Calculated properties

Crystal & Space group & System & Method & Remark & Formation energy with the Fermi level at midgap [eV] \\
\hline
triclinic Bi3TaO7 & P-1, no. 2 & Bi vacancy, 2i site, fractional coordinates 0.27, 0.54, 0.87, growth regime where this defect forms most readily & r2SCAN with HSE06 band edges & - & 0.25 \\
triclinic Bi3In4S10 & P-1, no. 2 & Bi vacancy, 2i site, fractional coordinates 0.08, 0.25, 0.12, growth regime where this defect forms most readily & r2SCAN with HSE06 band edges & further charges may be stable & 0.81 \\
tetragonal Sr3BN3 & P4/mmm, no. 123 & La-for-Sr substitution, Wyckoff position 1a at (0, 0, 0), chemical potentials most favourable to the defect & r2SCAN with HSE06 band edges & further charges may be stable & -0.32 \\
monoclinic BiCuO2 & P21/m, no. 11 & N-for-O substitution, 2e site, x = 0.8, y = 0.25, z = 0.92, in the growth limit that most favours the defect & r2SCAN+rVV10 with HSE06 band edges & - & 2.97 \\
rhombohedral Ag3NSeO3 & R3c, no. 161 & H interstitial, μi fixed by the host's decomposition phases & r2SCAN with HSE06 band edges & further charges may be stable & 0.96 \\
orthorhombic WMoS4 & Amm2, no. 38 & S vacancy, 4d (0, 0.12, 0.33), growth limit minimizing the defect's ΔHf & r2SCAN+rVV10 with HSE06 band edges & - & 1.76 \\
1T-zirconium(IV) sulfide & - & S vacancy, in the growth regime where the defect forms most readily & r2SCAN+rVV10 with HSE06 band edges & further charges may be stable & 1.39 \\
trigonal Ca2Bi2Se5 & P-3m1, no. 164 & Li-for-Ca substitution, in the growth regime where the defect forms most readily & r2SCAN+rVV10 with HSE06 band edges & - & -0.21 \\